With ωB97X-D3(BJ), we obtain for the gas-phase ligand-exchange reaction Ta(CH3)Cl4 + Al(CH3)3 → Ta(CH3)2Cl3 + Al(CH3)2Cl a r_Ta–C (new bond in product 1) of 2.14 Å, a Mayer's bond order for the new tantalum-carbon bond in the first-listed product of 1.11, a net atomic charge of Ta in the first product by Hirshfeld partitioning of 0.65 e, a newly formed Al–Cl bond distance in product 2 of 2.11 Å, a MBO(Al–Cl) for the new bond in the second product of 1.14 and a partial atomic charge of aluminum in the second product (Hirshfeld method) of 0.58 e.